First-principles data

When Ni_W in body-centered cubic W is calculated with r²SCAN (remark: the same calculation in PBEsol missed its lab check), the trace of the relaxation volume tensor is -4.0 Å³, the slope of the defect formation energy versus biaxial strain in the (110) plane (tensile positive) is 96 meV/% and the dE_f/dε (uniaxial stress ∥ [100], tensile ε > 0) is 38 meV/%.
When Sc_Ti in rock-salt NTi is calculated with GGA-PBEsol (remark: not checked against measurements), the trace of the relaxation volume tensor is 3.0 Å³, the slope of the defect formation energy versus biaxial strain in the (001) plane (tensile positive) is -91 meV/% and the dE_f/dε (uniaxial stress ∥ [100], tensile ε > 0) is -38 meV/%.
We ran r²SCAN on Na_Hf in monoclinic HfO2 (global-minimum configuration found for each charge state) (remark: not checked against measurements) and found that its ΔV_rel (q = -3, E_F = E_V) is 9.9 Å³, its ΔV_rel (q = -3, E_F = E_C) is 7.3 Å³, its strain derivative of the defect formation energy, dE_f/dε, for biaxial tension in the (001) plane, q = -3, E_F at the VBM is -224 meV/% and its first derivative of the defect formation energy with respect to tensile strain, [100] uniaxial stress, q = -3, Fermi level pinned at the top of the valence band is -166 meV/%.
We ran DD-r2SCAN on Si_C in cubic diamond (C) (global-minimum configuration found for each charge state) and found that its V_rel (q = 0) is 8.9 Å³, its biaxial strain coefficient of the formation energy, (001) plane, tensile strain positive, charge state q = 0 is -465 meV/% and its strain coefficient of the formation energy for uniaxial stress along [110], tension positive, charge state q = 0 is -230 meV/%.
When F_i–Al_Ga in wurtzite GaN (global-minimum configuration found for each charge state) is calculated with r²SCAN (remark: not checked against measurements), the ΔV_rel (q = -1, E_F = E_V) is 6.2 Å³, the ΔV_rel (q = -1, E_F = E_C) is 0.5 Å³, the strain derivative of the defect formation energy, dE_f/dε, for biaxial tension in the (001) plane, q = -1, E_F at the VBM is -79 meV/%, the dE_f/dε for uniaxial stress ∥ [100] (ε > 0 in tension, q = -1, E_F = E_VBM, min. over orientations) is -37 meV/% and the max. dE_f/dε over orientations (uniaxial stress ∥ [100], tensile ε > 0, q = -1, E_F = E_VBM) is -21 meV/%.
We ran HSE06 on O_i–C_Al in alpha-Al2O3 (global-minimum configuration found for each charge state) (remark: not checked against measurements) and found that its ΔV_rel (q = -3, E_F = E_V) is 23.1 Å³, its ΔV_rel (q = -3, E_F = E_C) is -1.6 Å³, its strain derivative of the defect formation energy, dE_f/dε, for biaxial tension in the (001) plane, q = -3, E_F at the VBM is -766 meV/%, its dE_f/dε for uniaxial stress ∥ [100] (ε > 0 in tension, q = -3, E_F = E_VBM, min. over orientations) is -320 meV/% and its max. dE_f/dε over orientations (uniaxial stress ∥ [100], tensile ε > 0, q = -3, E_F = E_VBM) is -194 meV/%.
We ran r²SCAN on Rh_i in 4H-CSi (P63mc) (global-minimum configuration found for each charge state) (remark: not checked against measurements) and found that its ΔV_rel (q = -1, E_F = E_V) is 17.4 Å³, its ΔV_rel (q = -1, E_F = E_C) is 17.0 Å³, its strain derivative of the defect formation energy, dE_f/dε, for biaxial tension in the (001) plane, q = -1, E_F at the VBM is -412 meV/% and its first derivative of the defect formation energy with respect to tensile strain, [100] uniaxial stress, q = -1, Fermi level pinned at the top of the valence band is -165 meV/%.
When F hopping between interstitial positions in Ir (Fm-3m) (at the highest-energy saddle point for 3D diffusion, F coordinated by 6 Ir) is calculated with r²SCAN (remark: rough, from a coarse k-mesh), the trace of the relaxation volume tensor is 14.7 Å³.
When interstitial Pd in HfZrO4 (Pc) (an ordered alloy, in the lowest form on its migration path) is calculated with GGA-PBEsol (remark: a rival form or path lies close; not checked against measurements), the ΔV_rel (q = +2, E_F = E_V) is 16.2 Å³ and the ΔV_rel (q = +2, E_F = E_C) is 20.7 Å³.
When Ni_B in cubic BN (global-minimum configuration found for each charge state) is calculated with HSE06 (remark: not checked against measurements), the ΔV_rel (q = -1, E_F = E_V) is 9.5 Å³, the ΔV_rel (q = -1, E_F = E_C) is 9.0 Å³, the strain derivative of the defect formation energy, dE_f/dε, for biaxial tension in the (001) plane, q = -1, E_F at the VBM is -374 meV/%, the dE_f/dε for uniaxial stress ∥ [110] (ε > 0 in tension, q = -1, E_F = E_VBM, min. over orientations) is -212 meV/% and the max. dE_f/dε over orientations (uniaxial stress ∥ [110], tensile ε > 0, q = -1, E_F = E_VBM) is -165 meV/%.
When N_i–N_i in Si-I (global-minimum configuration found for each charge state) is calculated with DD-r2SCAN, the V_rel (q = 0) is 13.4 Å³, the biaxial strain coefficient of the defect formation energy ((001) plane, tensile positive), lowest value over all orientations, charge state 0 is -207 meV/%, the largest (most positive or least negative) strain derivative of the formation energy among defect orientations, (001) biaxial tension, q = 0 is 100 meV/%, the rate of change of the formation energy with uniaxial-stress tensile strain along [110], q = 0, lowest value over orientations is -158 meV/% and the rate of change of the formation energy with uniaxial-stress tensile strain along [110], q = 0, highest value over orientations is 84 meV/%.
When V_Mg–F_O in magnesium oxide MgO (Fm-3m) (global-minimum configuration found for each charge state) is calculated with DD-r2SCAN (remark: not checked against measurements), the V_rel (q = 0) is 1.9 Å³.